formula; space group; case; theory; remark; result
LuScSbBi; R3m, #160; (11-20) surface, film 4.3 angstroms in thickness; GGA-PBE; -; ionization potential 4.4 eV
NbFeZn2; P4/mmm; (110) surface, 3.9 Å film; GGA-PBEsol; -; work function 4.2 eV
Cd2HgS2Te; P3m1; (11-20) surface, 8.6 Å film; PW91; -; ionization potential 5.5 eV
InGa2Al3As4P2; P1, #1; -; GGA-PBE; doubtful: it includes the strain energy of another functional's geometry; excess enthalpy over a mechanical mixture of P1 InGa2Al3As6 and P1 InGa2Al3P6 9.562 meV atom⁻¹
Cd3Zn3S5Se; P3m1, #156; -; GGA-PBEsol; -; "unit-cell parameter a 3.977 Å; unit cell dimension c 19.68 Å"
ScCdInO4; R3m; -; PBE0; -; calculated energy gap 3.5 eV
CrB-type SrSi; Cmcm; (001) surface, 8.1 Å film; GGA-PBEsol; doubtful: it includes the strain energy of another functional's geometry; E_surf 0.8 J m-2
IrCuAl4; R-3m, #166; -; PET-OMAD-S (machine-learned potential); -; "C44 37.29 GPa; VRH Poisson's ratio 0.325; isotropic aggregate VP 5.170 km/s; speed of sound (shear waves, polycrystal) 2.630 km/s; θD^el 346.4 K"
SrPd2Ge2; I4/mmm; Si substituting for Ge, 1 in 10; PET-MAD-S 1.6 (machine-learned potential); -; ΔE_sub -0.1 eV
Ga2AlP2Sb; P3m1, #156; (11-20) surface, film 4.1 angstroms in thickness; GGA-PBE; -; "average nearest-neighbor distance 2.369 Å; distance between the top and bottom atomic planes of the slab 3.105 Å; shortest interatomic contact 2.305 Å"
W2S3Se; Cm, #8; -; PBE+D3(BJ); -; atomic volume 18 Å³ per atom
ZrTaVSi6; P2; -; MACE-MPA-0 (machine-learned potential); -; "isotropic shear modulus μ (Hill approximation) 122.6 GPa; Hill Young's modulus EH 302.1 GPa; maximum zone-centre vibrational frequency of the computational cell 390.9 cm-1; excess enthalpy over a mechanical mixture of C222 ZrTa2Si6 and C222 ZrV2Si6 6.279 meV atom⁻¹; VRH Poisson's ratio 0.232; isotropic aggregate VP 7.499 km/s"